{"compound": "amorphous InGaZnO4 (cooled at 270 K/ps)", "system": "In atom (bonded to 6 O; 3.97 Å from the defect) at an O vacancy holding one H (charge -1; as H on metal; the missing O was bonded to 2 In and 2 Ga; nearest metals Ga at 2.1 Å, In at 2.4 Å, Ga at 2.4 Å, In at 2.8 Å and In at 3.2 Å)", "method": "r2SCAN", "remark": "not checked against measurements; a learned potential made the glass; it may ionize in a larger cell; metals trap two of the electrons, and in HSE06 such forms are almost never as stable as charge +1; includes a lasting rearrangement of the glass; without the cell's charged background, about 0.2 eV higher per unit of positive charge; with the core hole its sign may differ", "initial-state In 1s binding-energy shift (relative to its element's mean in the defect-free film) [eV]": -0.12, "initial-state In 1s binding-energy shift (relative to the same atom without the defect) [eV]": 0.07}